Relaxed structures from a DFT study of interstitial Li at the perfect basal screw dislocation in GaN (P63mc)

They can include metastable forms and reference structures, such as a clean host or a free molecule. Learned potentials proposed many of the starting structures, and made any amorphous part.

The defect in the dipole's cell (Ga288LiN288, charge -3), relaxed in r2SCAN:
577
Lattice="16.6421 -15.5336 1.5917 16.5744 15.5336 -1.592 0 0 12.7345" pbc="T T T"
N 23.27 7.446 -0.713
Ga 10.373 8.059 -0.59
N 21.437 4.873 -0.452
N 12.217 7.438 -0.457
Ga 21.436 8.095 -0.538
N 21.437 10.048 -0.503
Ga 12.22 5.49 -0.414
Ga 17.739 5.509 -0.354
N 17.738 7.46 -0.422
Ga 15.899 8.092 -0.398
N 15.904 10.041 -0.382
Ga 12.222 10.656 -0.446
Ga 17.741 10.684 -0.392
N 15.904 4.866 -0.328
N 17.741 12.633 -0.307
Ga 15.904 13.268 -0.265
N 12.203 2.26 -0.199
N 17.727 2.277 -0.197
Ga 15.894 2.915 -0.18
Ga 17.774 0.33 0.043
N 15.938 -0.315 0.096
N 21.499 -0.327 0.118
Ga 12.232 0.316 0.158
N 3.86 2.278 0.22
Ga 29.757 2.914 0.229
Ga 15.932 -2.265 0.274
N 12.242 -2.921 0.371
Ga 21.491 -2.281 0.404
N 10.426 -0.326 0.361
Ga 23.316 0.336 0.405
N 26.046 2.235 0.405
Ga 10.41 -2.268 0.518
N 10.404 -5.501 0.64
Ga 7.609 2.901 0.571
N 7.611 4.852 0.63
Ga 26.058 5.489 0.619
Ga 23.312 -4.887 0.723
N 23.294 -2.956 0.767
Ga 6.702 -4.846 0.923
N 24.224 4.855 0.932
Ga 24.204 8.09 0.855
N 27.033 -5.534 1.009
N 6.69 -2.893 0.955
Ga 24.242 2.902 0.951
Ga 9.443 5.479 0.982
N 9.435 7.429 0.984
Ga 20.502 5.511 1.136
N 20.499 7.463 1.064
Ga 13.135 8.083 1.143
Ga 20.506 10.685 1.105
Ga 4.856 -2.267 1.175
Ga 27.055 -2.29 1.166
N 9.394 2.246 1.243
N 13.144 4.857 1.199
N 18.661 4.875 1.241
Ga 14.977 5.503 1.25
N 14.976 7.453 1.193
Ga 18.662 8.098 1.162
N 13.144 10.029 1.152
N 18.666 10.048 1.189
Ga 14.978 10.677 1.213
N 28.886 -2.934 1.265
Ga 6.645 0.355 1.316
N 20.467 2.273 1.295
N 14.984 12.625 1.312
Ga 18.663 13.273 1.291
N 27.112 -0.353 1.406
N 4.838 -0.318 1.4
N 14.961 2.27 1.422
Ga 13.129 2.91 1.382
Ga 18.645 2.923 1.373
N 32.554 -0.317 1.505
Ga 1.16 0.333 1.507
Ga 28.892 0.316 1.506
Ga 20.511 0.335 1.638
N 18.682 -0.314 1.666
Ga 14.985 0.322 1.663
N 15.019 -13.259 1.752
Ga 18.681 -12.609 1.767
N 13.166 -0.325 1.76
N 28.836 2.268 1.816
N 18.695 -10.659 1.922
Ga 15.016 -10.029 1.93
N 15.003 -2.911 1.878
Ga 13.166 -2.272 1.934
Ga 18.693 -2.265 1.878
Ga 9.442 0.318 1.947
Ga 4.796 2.929 1.852
N 13.185 -10.67 1.996
Ga 20.534 -10.021 2.011
N 15.01 -8.079 1.992
Ga 18.695 -7.438 2.011
N 18.696 -5.489 1.99
Ga 15.007 -4.859 1.98
N 20.525 -2.902 1.991
N 6.589 2.244 2.036
Ga 26.999 2.903 1.978
N 20.531 -8.075 2.107
Ga 13.167 -7.448 2.057
N 13.17 -5.5 2.063
Ga 20.538 -4.852 2.072
N 9.467 -8.088 2.225
Ga 9.473 -4.855 2.244
N 9.463 -2.906 2.152
N 24.329 -0.329 2.182
N 27.001 4.857 2.177
Ga 6.664 5.488 2.214
Ga 24.24 -7.461 2.339
N 24.251 -5.514 2.332
Ga 24.258 -2.258 2.346
N 7.636 -5.489 2.491
Ga 7.641 -2.253 2.535
Ga 23.268 5.509 2.52
N 23.265 7.461 2.464
Ga 26.087 -4.872 2.575
N 23.188 2.25 2.638
N 10.387 4.848 2.611
Ga 10.365 8.08 2.589
Ga 21.43 8.102 2.639
N 26.081 -2.928 2.699
N 21.423 4.888 2.729
N 12.208 7.447 2.727
N 21.436 10.052 2.678
Ga 12.208 10.67 2.735
N 3.924 -2.898 2.767
N 7.688 -0.314 2.75
Ga 10.374 2.903 2.833
Ga 21.393 2.933 2.849
Ga 12.216 5.497 2.77
Ga 17.73 5.514 2.824
N 17.734 7.464 2.759
Ga 15.895 8.095 2.785
N 15.902 10.044 2.801
Ga 17.739 10.686 2.79
Ga 29.788 -2.271 2.883
N 15.895 4.869 2.852
N 17.738 12.635 2.875
Ga 15.901 13.271 2.917
Ga 3.907 0.344 3.043
Ga 26.053 0.309 2.955
N 12.204 2.261 2.986
N 17.7 2.279 2.979
Ga 15.875 2.92 3
N 2.084 -0.312 3.071
N 29.808 -0.325 3.081
Ga 31.623 0.326 3.116
Ga 17.705 0.331 3.208
N 17.764 -13.254 3.341
N 15.889 -0.321 3.269
N 21.416 -0.316 3.294
Ga 12.235 0.316 3.341
Ga 15.932 -12.615 3.357
N 3.862 2.28 3.405
Ga 29.748 2.913 3.416
N 15.939 -10.665 3.511
Ga 17.774 -10.023 3.52
N 17.754 -2.91 3.471
Ga 15.92 -2.269 3.454
N 10.428 -0.325 3.546
Ga 23.212 0.385 3.475
N 21.461 -10.653 3.606
Ga 12.255 -10.034 3.609
N 17.77 -8.075 3.596
Ga 15.93 -7.442 3.584
N 15.929 -5.494 3.576
Ga 17.768 -4.856 3.569
N 12.245 -2.918 3.555
Ga 21.455 -2.269 3.591
N 26.002 2.262 3.555
N 12.242 -8.082 3.657
Ga 21.467 -7.444 3.712
N 21.471 -5.496 3.681
Ga 12.244 -4.864 3.66
Ga 10.411 -2.267 3.702
Ga 10.401 -7.445 3.8
N 10.405 -5.495 3.823
Ga 7.61 2.903 3.756
N 7.612 4.854 3.814
Ga 26.057 5.508 3.796
N 23.301 -8.092 3.906
Ga 23.307 -4.844 3.891
N 23.282 -2.895 3.906
Ga 24.202 8.096 4.038
Ga 6.702 -4.843 4.106
N 6.691 -2.891 4.138
Ga 24.202 2.963 4.087
N 24.221 4.905 4.091
N 27.014 -5.504 4.181
Ga 9.441 5.488 4.162
N 9.428 7.44 4.161
N 20.493 7.479 4.243
Ga 27.014 -2.261 4.334
Ga 20.482 5.534 4.313
Ga 13.133 8.089 4.325
Ga 18.655 8.105 4.345
N 13.14 10.037 4.328
Ga 20.505 10.687 4.288
N 28.852 -2.917 4.442
Ga 4.858 -2.265 4.359
N 9.395 2.247 4.428
N 13.144 4.859 4.382
N 18.645 4.885 4.42
Ga 14.976 5.506 4.435
N 14.975 7.456 4.377
N 18.663 10.053 4.371
Ga 14.975 10.681 4.394
N 27.027 -0.319 4.538
Ga 6.648 0.356 4.5
N 20.418 2.288 4.464
N 14.976 12.629 4.491
Ga 18.663 13.274 4.473
N 4.841 -0.317 4.584
N 14.962 2.272 4.613
Ga 13.129 2.911 4.568
Ga 18.608 2.935 4.55
N 32.548 -0.315 4.686
Ga 1.155 0.334 4.689
Ga 28.838 0.319 4.674
N 18.572 -0.326 4.817
Ga 20.369 0.341 4.763
N 15.011 -13.258 4.937
N 13.164 -0.324 4.949
Ga 14.984 0.322 4.856
Ga 18.683 -12.607 4.953
N 28.805 2.269 4.993
Ga 4.798 2.931 5.036
N 18.697 -10.656 5.108
Ga 15.015 -10.029 5.116
N 15.002 -2.91 5.066
Ga 13.165 -2.271 5.12
Ga 18.673 -2.27 5.055
Ga 9.444 0.318 5.132
Ga 26.964 2.903 5.149
N 13.182 -10.671 5.181
Ga 20.535 -10.016 5.196
N 15.008 -8.079 5.177
Ga 13.167 -7.447 5.243
Ga 18.692 -7.441 5.196
N 13.169 -5.498 5.249
N 18.688 -5.495 5.175
Ga 15.006 -4.859 5.165
Ga 20.531 -4.864 5.25
N 20.501 -2.93 5.16
N 24.276 -0.294 5.23
N 6.59 2.244 5.22
N 20.533 -8.067 5.292
N 9.465 -2.904 5.337
N 9.469 -8.074 5.406
Ga 9.473 -4.852 5.428
N 26.988 4.856 5.355
Ga 6.665 5.495 5.396
Ga 24.234 -7.437 5.52
N 24.238 -5.481 5.51
Ga 24.23 -2.219 5.514
N 23.262 7.471 5.646
N 7.635 -5.484 5.674
Ga 7.641 -2.253 5.72
N 23.156 2.399 5.692
Ga 23.258 5.519 5.698
Ga 26.077 -4.846 5.757
N 10.387 4.851 5.791
Ga 10.367 8.078 5.764
Ga 21.426 8.106 5.824
N 3.923 -2.896 5.95
N 26.059 -2.898 5.88
N 7.69 -0.313 5.935
N 21.4 4.927 5.906
N 12.21 7.446 5.908
N 17.736 7.467 5.945
N 21.433 10.056 5.862
Ga 12.209 10.674 5.915
Ga 10.374 2.905 6.017
Ga 21.351 2.986 5.996
N 15.897 4.869 6.037
Ga 12.218 5.497 5.953
Ga 17.731 5.518 6.013
Ga 15.896 8.097 5.968
N 15.902 10.045 5.98
Ga 17.739 10.688 5.974
Ga 29.776 -2.265 6.057
Ga 25.992 0.326 6.133
N 17.738 12.637 6.056
Ga 15.899 13.272 6.095
N 29.785 -0.319 6.241
Ga 3.907 0.345 6.225
N 12.205 2.262 6.172
N 17.71 2.28 6.177
Ga 15.881 2.919 6.191
N 21.206 -0.363 6.328
N 2.084 -0.311 6.252
Ga 31.606 0.327 6.29
Ga 22.97 0.502 6.343
Ga 17.718 0.329 6.417
N 17.76 -13.253 6.524
Ga 15.927 -12.615 6.541
N 15.897 -0.318 6.469
Ga 12.237 0.317 6.53
Ga 15.919 -2.267 6.643
N 3.861 2.28 6.587
Ga 29.73 2.911 6.594
N 15.937 -10.665 6.696
Ga 17.772 -10.023 6.705
N 12.246 -2.917 6.742
N 17.755 -2.905 6.663
Ga 21.434 -2.257 6.743
N 10.43 -0.325 6.732
N 25.968 2.262 6.734
N 21.463 -10.651 6.789
Ga 12.246 -10.036 6.792
N 12.239 -8.083 6.841
N 17.768 -8.074 6.782
Ga 15.928 -7.442 6.769
N 15.929 -5.492 6.762
Ga 12.243 -4.863 6.846
Ga 17.768 -4.853 6.755
Ga 21.47 -7.431 6.898
N 21.474 -5.479 6.868
Ga 10.412 -2.267 6.888
Ga 7.61 2.903 6.938
Ga 10.399 -7.442 6.986
N 10.405 -5.492 7.008
N 7.611 4.855 6.995
Ga 26.048 5.502 6.98
N 23.302 -8.085 7.086
Ga 23.309 -4.806 7.079
N 23.289 -2.835 7.111
Ga 24.172 2.963 7.231
Ga 24.199 8.085 7.228
N 27.019 -5.511 7.347
Ga 6.702 -4.845 7.291
N 6.691 -2.891 7.323
N 24.211 4.909 7.264
Ga 9.441 5.488 7.344
N 9.43 7.44 7.342
N 20.495 7.487 7.433
Ga 4.857 -2.267 7.542
Ga 27.013 -2.253 7.52
Ga 20.487 5.543 7.51
Ga 13.137 8.084 7.506
Ga 18.657 8.107 7.532
N 13.145 10.031 7.505
Ga 20.505 10.685 7.474
N 28.857 -2.914 7.62
N 9.394 2.247 7.61
N 13.147 4.857 7.564
N 18.654 4.883 7.606
Ga 14.98 5.504 7.621
N 14.978 7.454 7.56
N 18.662 10.055 7.555
Ga 14.978 10.679 7.577
N 27.015 -0.312 7.709
Ga 6.647 0.355 7.683
N 20.464 2.293 7.656
Ga 18.639 2.93 7.742
N 14.985 12.627 7.672
Ga 18.662 13.273 7.656
N 4.839 -0.317 7.767
Ga 28.83 0.319 7.845
N 14.968 2.272 7.803
Ga 13.133 2.91 7.754
N 32.545 -0.314 7.856
Ga 1.154 0.334 7.867
N 18.634 -0.314 8.033
Ga 20.455 0.332 7.961
N 14.997 -13.258 8.116
Ga 18.682 -12.607 8.136
N 13.172 -0.323 8.138
Ga 14.994 0.323 8.053
Ga 18.678 -2.261 8.245
N 28.795 2.268 8.174
Ga 4.797 2.93 8.218
N 18.697 -10.656 8.291
Ga 15.008 -10.03 8.299
N 15.005 -2.908 8.256
N 20.512 -2.903 8.35
Ga 13.167 -2.271 8.307
Ga 9.443 0.318 8.316
Ga 26.943 2.884 8.341
N 13.174 -10.673 8.363
Ga 20.535 -10.015 8.378
N 15.006 -8.079 8.362
Ga 13.164 -7.45 8.427
Ga 18.693 -7.436 8.379
N 13.17 -5.5 8.433
N 18.693 -5.487 8.359
Ga 15.006 -4.858 8.352
Ga 20.535 -4.852 8.437
N 6.59 2.244 8.402
N 20.533 -8.066 8.472
N 9.463 -2.907 8.521
N 26.977 4.843 8.538
N 9.467 -8.078 8.589
Ga 9.471 -4.856 8.614
Ga 23.14 0.581 8.604
Ga 6.664 5.491 8.577
Ga 24.235 -7.436 8.7
N 24.244 -5.478 8.692
Ga 24.314 -2.288 8.782
N 23.269 7.443 8.839
N 7.633 -5.491 8.86
Ga 26.104 -4.887 8.943
Ga 7.64 -2.254 8.904
Ga 23.281 5.473 8.908
N 23.237 2.474 8.958
N 10.389 4.849 8.974
Ga 10.375 8.057 8.951
Ga 21.436 8.093 9.014
N 21.436 10.048 9.047
N 26.134 -2.967 9.077
N 3.922 -2.898 9.134
N 7.689 -0.314 9.119
N 21.412 4.92 9.093
Ga 12.222 5.491 9.137
N 12.219 7.437 9.091
N 17.739 7.463 9.13
Ga 12.226 10.658 9.1
Ga 29.786 -2.269 9.236
N 24.512 -0.484 9.162
Ga 10.374 2.904 9.198
Ga 21.398 2.976 9.203
N 15.904 4.867 9.222
Ga 17.74 5.512 9.2
Ga 15.899 8.093 9.153
N 15.903 10.042 9.165
Ga 17.739 10.686 9.159
N 17.739 12.635 9.241
Ga 15.901 13.27 9.28
N 2.081 -0.312 9.432
N 29.801 -0.32 9.41
Ga 3.905 0.344 9.407
N 12.205 2.261 9.355
N 17.729 2.282 9.366
Ga 15.896 2.917 9.377
Ga 26.139 0.291 9.465
Ga 31.618 0.327 9.464
N 21.493 -0.302 9.584
Ga 17.76 0.335 9.618
N 17.757 -13.254 9.704
Ga 15.924 -12.615 9.718
N 15.929 -0.314 9.66
Ga 12.237 0.317 9.714
Ga 15.929 -2.264 9.83
N 3.86 2.279 9.769
Ga 29.735 2.911 9.77
N 15.936 -10.665 9.876
Ga 17.772 -10.022 9.887
N 15.933 -5.491 9.945
Ga 17.772 -4.847 9.942
N 12.244 -2.919 9.926
N 17.766 -2.897 9.855
Ga 21.462 -2.27 9.924
N 10.43 -0.325 9.916
N 21.462 -10.652 9.971
Ga 12.236 -10.044 9.976
N 12.236 -8.088 10.025
N 17.77 -8.072 9.965
Ga 15.93 -7.441 9.952
Ga 12.242 -4.866 10.03
N 26.037 2.239 9.968
Ga 21.466 -7.438 10.081
N 21.47 -5.487 10.052
Ga 10.411 -2.268 10.071
Ga 7.609 2.901 10.12
Ga 10.396 -7.452 10.172
N 10.404 -5.499 10.193
N 7.611 4.853 10.179
Ga 26.044 5.474 10.176
N 23.302 -8.089 10.266
Ga 23.311 -4.844 10.278
N 23.295 -2.897 10.342
Ga 24.203 8.081 10.409
N 27.039 -5.539 10.539
Ga 6.701 -4.847 10.475
N 6.689 -2.893 10.506
Ga 24.218 2.834 10.528
N 24.223 4.836 10.494
Ga 9.443 5.48 10.53
N 9.437 7.43 10.532
Li 23.355 -0.562 10.644
N 20.5 7.471 10.622
Ga 4.856 -2.267 10.726
Ga 27.058 -2.291 10.711
N 13.149 4.855 10.75
Ga 20.503 5.522 10.701
N 14.98 7.451 10.745
Ga 13.139 8.078 10.692
Ga 18.662 8.1 10.716
N 13.149 10.024 10.698
N 18.664 10.05 10.739
Ga 20.506 10.682 10.657
N 28.896 -2.935 10.809
N 9.393 2.246 10.792
N 20.497 2.292 10.843
N 18.666 4.877 10.794
Ga 14.982 5.501 10.803
Ga 14.982 10.675 10.763
Ga 18.662 13.272 10.841
N 4.837 -0.318 10.95
Ga 6.644 0.355 10.867
Ga 13.135 2.908 10.935
Ga 18.665 2.924 10.931
N 14.993 12.622 10.861
N 27.16 -0.361 10.965
N 32.546 -0.314 11.041
N 14.969 2.271 10.981
Ga 1.155 0.332 11.051
Ga 28.92 0.317 11.054
N 18.73 -0.301 11.217
Ga 14.999 0.323 11.231
Ga 20.585 0.354 11.159
N 15.002 -13.258 11.296
Ga 18.68 -12.609 11.317
N 13.176 -0.323 11.319
N 15.006 -2.909 11.437
Ga 18.705 -2.253 11.431
N 28.839 2.267 11.369
Ga 4.796 2.928 11.401
N 13.175 -10.673 11.543
N 18.696 -10.658 11.472
Ga 15.009 -10.031 11.479
N 15.007 -8.08 11.544
N 18.699 -5.485 11.542
Ga 15.007 -4.858 11.534
N 20.535 -2.892 11.542
Ga 13.168 -2.272 11.489
Ga 9.44 0.318 11.498
Ga 26.996 2.891 11.54
Ga 20.534 -10.02 11.561
Ga 13.165 -7.451 11.608
Ga 18.695 -7.435 11.562
N 13.171 -5.501 11.615
Ga 20.541 -4.847 11.623
N 6.588 2.243 11.586
N 20.532 -8.073 11.655
N 9.462 -2.908 11.704
N 26.999 4.847 11.732
N 9.466 -8.096 11.776
Ga 9.471 -4.857 11.797
Ga 6.663 5.486 11.763
Ga 24.241 -7.461 11.884
N 24.259 -5.511 11.879
N 7.634 -5.494 12.044
Ga 24.361 -2.36 12.011
Ga 26.119 -4.92 12.129
Ga 7.639 -2.254 12.086
N 24.532 -0.495 12.063
Ga 23.283 5.485 12.081
N 23.231 2.203 12.229
N 10.388 4.846 12.16
N 26.169 -3.002 12.265
N 3.923 -2.9 12.318
N 7.687 -0.314 12.302
Ga 29.797 -2.276 12.43
Ga 10.373 2.901 12.382
Ga 21.439 2.911 12.407
N 2.08 -0.312 12.618
N 29.832 -0.33 12.632
Ga 3.905 0.343 12.592
Ga 26.157 0.26 12.573
Ga 31.638 0.325 12.665
N 17.759 -13.255 12.887
Ga 15.927 -12.616 12.901
N 17.769 -2.899 13.028
N 15.936 -10.665 13.058
Ga 17.772 -10.023 13.069
N 17.771 -8.073 13.146
Ga 15.931 -7.441 13.134
N 15.934 -5.492 13.127
Ga 17.773 -4.849 13.122
N 21.461 -10.655 13.155
Ga 12.25 -10.039 13.16
N 12.241 -8.086 13.209
N 21.466 -5.499 13.235
Ga 12.242 -4.867 13.211
Ga 21.463 -7.447 13.263
Ga 10.398 -7.454 13.351
N 23.301 -8.094 13.453
